Calculated properties

intermetallic ScAg2Zn (Cmcm, no. 63)
functional: r²SCAN
lattice constant a: 5.887 Å
lattice constant b: 10.41 Å
lattice constant c: 4.632 Å
density: 7.627 g/cm³
mean distance to the nearest neighbour: 2.854 Å
shortest distance between two atoms: 2.833 Å

Zr8N2O (C2/m, no. 12), neutral vacancy on the nitrogen sublattice (VN), 33-atom cell
functional: r²SCAN
density of states within about 0.4 eV of the Fermi level: 0.648 states/eV per atom

HfSeH2 (R3m), neutral Hf vacancy, 32-atom cell
functional: BLYP
calculated gap between filled and empty levels: 0.000 eV

LiMoS2 (lithium molybdenum sulfide) (P-1, no. 2), neutral antisite sulfur on the lithium sublattice (SLi) (site 2 of 2), 32-atom cell
functional: HSE06
calculated widest gap near the Fermi level: 1.274 eV
calculated gap between filled and empty levels: 0.000 eV

ordered Si0.5Sn0.5 (I213, no. 199), (110)-oriented surface, 10.1 Å film, hydrogen-capped
functional: GGA-PBEsol
ionization potential: 4.34 eV

Zr3HfS4Se4 (P1, no. 1), bismuth incorporated on the sulfur sublattice (BiS) (site 2 of 4), 1 in 8
functional: r2SCAN+D3(BJ)
calculated gap between filled and empty levels: 0.000 eV

Fe2Pd4Se3S (Cm)
functional: GGA-PBEsol
density of states within about 0.4 eV of the Fermi level: 0.547 states/eV per atom
energy of mixing from FePd2Se2 and FePd2S2 in the Ibam structure: 3.516 meV/atom

RuLaAsO (P4/nmm, no. 129), (100)-oriented surface, 4.1 Å film
functional: GGA-PBEsol
ionization potential: 4.22 eV

MnAsS4, freestanding sheet
functional: BEEF-vdW
work function: 5.88 eV

Cs2U2HfTiTe10 (P2/m)
functional: GGA-PBEsol
calculated band gap: 0.00 eV

AuV4SiC2 (P-6m2, no. 187), (11-20)-oriented surface, 7.3 Å film
functional: HSE06
calculated band gap: 0.00 eV

Zr3V3C (zirconium vanadium carbide) (Fd-3m, no. 227)
functional: r²SCAN
density of states within about 0.4 eV of the Fermi level: 1.260 states/eV per atom

MgNb2Ir2 (P4/mbm), Ta substituting for Nb, 1 in 12
functional: GGA-PBEsol
density of states within about 0.4 eV of the Fermi level: 0.631 states/eV per atom

NbTi5Si6 (niobium titanium silicide) (Immm, no. 71), aluminum incorporated on the silicon sublattice (AlSi) (site 1 of 3), 1 in 12
functional: SOGGA
remark: doubtful: it includes the strain energy of another functional's geometry
substitution energy: 0.43 eV

Sn3Ge4C (P3m1, no. 156), neutral vacancy on the tin sublattice (VSn) (site 1 of 3), 32-atom cell
functional: r²SCAN
density of states within about 0.4 eV of the Fermi level: 0.194 states/eV per atom

Ti2VO6 (titanium vanadium oxide) (C222, no. 21), indium incorporated on the vanadium sublattice (In_V), 1 in 4
functional: PBEsol+DMFT
largest lasting moment of a d shell in the paramagnet: 1.800 μB
largest instantaneous moment of a d shell: 2.123 μB

NiScNO (Pmmm, no. 47), neutral vacancy on the scandium sublattice (VSc), 32-atom cell, from the pure elements
functional: GGA-PBEsol
formation energy: 8.34 eV

PtTl2Cl4Br2 (I4/mmm, no. 139), antimony incorporated on the platinum sublattice (SbPt), 1 in 4
functional: WC
remark: doubtful: the moment doesn't fit the electron count, so bands are partly filled on this k-mesh
net spin moment of the cell: 0.889 μB
largest spin moment on one atom: 0.159 μB

intermetallic TiCoNiZn (I-4m2, no. 119), iridium incorporated on the cobalt sublattice (IrCo), 1 in 8
functional: GGA-PBEsol
density of states within about 0.4 eV of the Fermi level: 0.530 states/eV per atom

intermetallic FeCo4Pt (P6/mmm, no. 191)
functional: MACE-MPA-0 (machine-learned potential)
remark: without LO-TO splitting
highest zone-center phonon frequency: 253 cm⁻¹

ScHfGe4 (Amm2), (010) surface, 11.4 Å film
functional: r²SCAN
surface energy: 1.63 J/m²

In4Bi3 (R-3), neutral Bi-on-In antisite (site 1 of 3), 28-atom cell, In-rich
functional: r²SCAN
formation energy: 0.35 eV

intermetallic ScAg8Zn2, (110)-oriented film, about 8 Å thick (on the ordered crystal's own axes)
functional: vdW-DF3-opt2
calculated band gap: 0.00 eV

plutonium oxyfluoride (P4/nmm, no. 129), (100)-oriented surface, 9.8 Å film
functional: GGA-PBEsol
remark: doubtful
density of states within about 0.2 eV of the Fermi level: 1.595 states/eV per atom
spin polarisation near the Fermi level: 100 %